DFT results

| formula | symmetry | system | functional | remark | result |
|---|---|---|---|---|---|
| hexagonal aluminum nitride | P6<sub>3</sub>mc | (10-10) cleavage with Li occupying interstitial sites on the fracture plane, B4 structure, planar density of lithium atoms 1.62/nm², equivalent to 1 in 4 primitive cells of the plane, zero net cell charge, atomic layers 1.79 Å apart at the cleavage plane, each half ending in Al and N | PBEsol on rescaled r2SCAN geometries | not checked against measurements | rigid ΔW<sub>sep</sub> per Li atom (doped minus pure crystal) -3.32 eV; maximum traction under rigid separation (estimated at the r2SCAN peak-traction opening) 36.9 GPa; estimated change in peak cohesive stress (σ<sub>max</sub> − σ<sub>max</sub>,pure)/σ<sub>max</sub>,pure at the r2SCAN peak-traction opening -12.3 % |
| hexagonal cobalt | P6<sub>3</sub>/mmc | decohesion at a (0001) layer of lithium atoms substituting for cobalt, lithium sheet concentration 4.78/nm², equivalent to 1 in every 4 primitive planar cells, neutral supercell, split at an interlayer distance of 1.98 Å | r2SCAN+rVV10 on rescaled PBEsol geometries | not checked against measurements | rigid ΔW<sub>sep</sub> per Li atom (doped minus pure crystal) -0.52 eV; peak tensile stress in unrelaxed cleavage, approximated by the stress at PBEsol's peak-stress opening 32.9 GPa; relative change in peak traction with respect to the pure crystal, estimated at the PBEsol peak opening -10.8 % |
| Rh | Fm-3m | cleavage through a sheet of Li on Rh sites in the (111) plane, 4.0 Li per nm² or 1 per 4 primitive cells of the plane, neutral cell, cut between atomic planes 2.19 Å apart | r2SCAN | not checked against measurements | rigid ΔW<sub>sep</sub> per Li atom (doped minus pure crystal) -0.29 eV; critical cleavage stress σ<sub>c</sub> for rigid separation 31.9 GPa; peak traction change Δσ<sub>max</sub>/σ<sub>max</sub>,0 relative to the pure crystal -7.6 % |
| Si | Fd-3m | cleavage through a sheet of interstitial Li in the (111) plane, 1.95 Li per nm² or 1 per 4 primitive cells of the plane, neutral cell, cut between atomic planes 2.36 Å apart | PBEsol on rescaled r2SCAN geometries | not checked against measurements | rigid ΔW<sub>sep</sub> per Li atom (doped minus pure crystal) -1.02 eV; maximum traction under rigid separation (estimated at the r2SCAN peak-traction opening) 17.8 GPa; estimated change in peak cohesive stress (σ<sub>max</sub> − σ<sub>max</sub>,pure)/σ<sub>max</sub>,pure at the r2SCAN peak-traction opening -16.8 % |